Simulation summary

- WRu3CoSi5 (P4mm, #99), (110)-oriented surface, 4.1 Å film: DFT-r2SCAN N(E) within ~0.2 eV of EF 0.605 states/eV per atom